DFT results

| Compound | Space group | Theory | Result | experimental value |
|---|---|---|---|---|
| rhombohedral silicon pyrophosphate | R-3 | DFT-r2SCAN | density 2.89 g/cm³; energy above competing phases 7 meV/atom; cohesive energy 5.63 eV/atom | SiP2O7 (AIII, monoclinic, P21/c): density 3.046 g/cm³ (single crystal, X-ray density, X-ray diffraction) |
| orthorhombic Ni3MoTi4 | Cmcm | DFT-PBEsol | density 7.05 g/cm³; energy above competing phases 33 meV/atom; states at Fermi level 0.92 per eV per atom | - |
| monoclinic ZnCuMnP2 | Pm | r2SCAN+rVV10 | density 5.27 g/cm³; energy above competing phases 70 meV/atom; cohesive energy 3.56 eV/atom; states at Fermi level 0.24 per eV per atom | - |
| triclinic LiAgSn2F10·2H2O | P1 | DFT-r2SCAN | density 3.96 g/cm³; energy above competing phases 10 meV/atom; cohesive energy 3.85 eV/atom | - |